DFT results

OH-terminated amorphous SiO2 (4.1 OH nm⁻²), band of the scissor of CH2 bonded to C and Si (one mode per cell) at the reacting site after the step O-H* + O-Si(nPr)Cl2* → (O)2Si(nPr)Cl* + HCl (earlier: Si(nPr)Cl3 binds at O-H and loses Cl as HCl), cell area 1.5 nm² | PBEsol (remark: not checked against measurements; one small patch, and a learned potential made the glass; the product may have lower forms) | absolute IR intensity A per cell (E-field perpendicular to the surface): 4.1 km/mol